Simulation summary

compound  symmetry  system  theory  result
BeCd3S4 (beryllium cadmium sulfide)  I-42m  +2% [110] uniaxial strain  HSE  calculated smallest direct gap 2.666 eV; hole mass (harmonic mean over directions) 0.461 m_e; energy relative to the unstrained cell 1.828 meV/atom; uniaxial stress, positive in tension 1.412 GPa
intermetallic SrAuBi  P63/mmc  -  GGA-PBEsol  calculated band gap 0.00 eV
YFeIrSi2 (yttrium iron iridium silicide)  I-4m2  (001) in-plane biaxial strain of +2%  MN12-L  calculated band gap 0.00 eV
Os4O5  Cmcm  -  OFR2  density of states within about 0.4 eV of the Fermi level 0.599 states/eV per atom
Mg3Cd2ZnS6 (magnesium cadmium zinc sulfide)  P-4m2  -  PET-MAD-S 1.6 (machine-learned potential)  formation energy -1.28 eV/atom
intermetallic MgPt2  Fd-3m  -  LDA  volume 16.7 Å³/atom
rhenium ditelluride  P63/mmc  -  rev-vdW-DF2  volume 26.0 Å³/atom
BeCd3Te3S  R3m  -  TPSS  calculated band gap 1.20 eV
intermetallic FeCoAl  P3m1  -  GGA-PBEsol  volume 11.1 Å³/atom
KLaHf2O6  Amm2  -  HSE  calculated smallest direct gap 5.386 eV
intermetallic VPd7  I4/mmm  (110) in-plane biaxial strain of +3%  MEAM (force field)  energy relative to the unstrained cell 22.83 meV/atom; mean in-plane stress, positive in tension 8.139 GPa
PbH4 (lead hydride)  C2/c  at 2 GPa  rev-vdW-DF2  volume 12.5 Å³/atom
Cs2SnCl2At2  I4/mmm  -  r²SCAN  elastic constant C13 4.72 GPa; elastic constant C33 25.06 GPa; elastic constant C44 2.22 GPa; Poisson's ratio (Hill average) 0.319
intermetallic Ag2CuAu9  C2/m  -  r²SCAN  density of states within about 0.4 eV of the Fermi level 0.260 states/eV per atom
AgCu2SnSe4 (silver copper tin selenide)  I-42m  -  LDA  density of states within about 0.2 eV of the Fermi level 0.572 states/eV per atom
Sr3Ag4Si2 (strontium silver silicide)  C2/m  -  PET-MAD-S 1.6 (machine-learned potential)  volume 25.8 Å³/atom